Simulation summary

When the band of the rock of CH3 bonded to N (the lower in wavenumber of 2 such; 4 modes per cell) at the reacting site after the step O-H* + Hf(NEtMe)4 → O-Hf(NEtMe)3* + HNEtMe on amorphous SiO2 with 4.1 OH per nm² (1.5 nm² cell) is calculated with r2SCAN+rVV10 (remark: such values missed their lab check in r2SCAN+rVV10; one small patch, and a learned potential made the glass; the product may have lower forms), the intensity-weighted mean harmonic frequency is 1124 cm^-1 and the harmonic wavenumber with deuterium substituted for hydrogen is 971 cm^-1.

When a bismuth–carbon defect pair (Bi_Si–C_i) in c-silicon (charge +1, Cs symmetry, local vibrational mode: the 3rd highest of 3, mostly of atoms other than the defect's C) is calculated with PBEsol at r2SCAN's lattice, the harmonic frequency calculated in the 64-atom host supercell with one k-point is 530 cm^-1.